formula  space group  theory  CIE 1976 lightness  CIELAB a*  CIELAB b*  CIELAB chroma
PtMg2Sc  Cmcm, No. 63  r2SCAN  80  0.00  6  6
Zn5IrNi6  Immm, No. 71  r2SCAN  84  0.00  9  9
Mn2N  C2/m, No. 12  r2SCAN  74  0.00  4  4
PdRhNiSc  Pmmm, No. 47  r2SCAN  78  -1  -7  7
Ca2Ag5Au4  Fmmm  r2SCAN  87  -2  11  11
MgZnAl14  Amm2  r2SCAN  97  0.00  0.00  0.00
BaHf4Se8  R-3m  r²SCAN+rVV10  62  -10  -3  10
Eu4N2HBr  R-3m  r2SCAN  49  -3  -6  7